DFT results

Calculations on BaCa2PtAu3 [No. 44] with PBEsol with the coupling to phonons yield a Sommerfeld coefficient of 9.86 mJ/(mol K²).